Simulation summary

Calculations on neutral V_Y in Os3CoY2Si4 (P-4m2) with r2SCAN meta-GGA yield a M_tot(with vacancy) − M_tot(pristine) of 0.00 μB.
With r2SCAN+rVV10, we obtain for Sn2Ni10CsTe4 (P4/mmm) (remark: the magnetic order is undecided) a magnetic moment per atom of 0.06 Bohr magnetons per atom.
Calculations on CaMgO4 (C2) with HSE06 hybrid DFT yield a computed minimum direct band gap of 5.17 eV.
Calculations on RbAlO2 (I-42d) with r2SCAN meta-GGA yield a stabilisation energy of the self-trapped hole relative to the delocalised hole of 0.55 eV and a hole polaron level depth (ε_pol − E_VBM) of 1.51 eV.